Computed values

r2SCAN run on amorphous 37.6La₂O₃–28.2Ta₂O₅–29.1HfO₂–5.1Al₂O₃ (mol%) (remark: a learned potential made the glass) finished: zero-frequency dielectric constant = 20.5
r2SCAN with HSE06's shift run on amorphous Si53H26N11C10 at 2.254 g/cm³ (remark: a learned potential made the glass; this method failed a lab check: refractive index) finished: refractive index at 633 nm = 3.056
r2SCAN run on a-Co₇₃B₂₀Cr₇ (remark: a learned potential made the glass) finished: dens. = 8.190 g/cm³, mean number of nearest neighbours = 12.2, mean bond distance = 2.414 angstrom, energy of formation ΔEf = 0.0634 eV atom⁻¹
r2SCAN with HSE06's shift run on amorphous Ge24Te40Se36 (remark: a learned potential made the glass; this method failed a lab check: Tauc gap, between like materials) finished: theoretical Tauc-plot optical bandgap = 0.960 eV
r2SCAN run on amorphous Nb45Ta33Hf22 oxide (remark: a learned potential made the glass) finished: zero-frequency dielectric constant = 20.3
r2SCAN+rVV10 run on amorphous Sn59In27Ga14 oxide (remark: a learned potential made the glass) finished: dens. = 6.579 g/cm³, Young's modulus = 121 GPa, average number of nearest neighbors per cation = 5.68, mean bond distance = 2.076 angstrom, energy of formation ΔEf = -1.79 eV atom⁻¹
r2SCAN run on amorphous 85.2Al₂O₃-14.8SiO₂ (mol%) (remark: a learned potential made the glass) finished: zero-frequency dielectric constant = 8.87
r2SCAN+rVV10 run on a-Ge₁₄As₇S₅₆Te₂₃ (remark: a learned potential made the glass) finished: dens. = 3.534 g/cm³, Young's modulus = 15.6 GPa, mean number of nearest neighbours = 2.40, mean bond distance = 2.344 angstrom, energy of formation ΔEf = -0.0806 eV atom⁻¹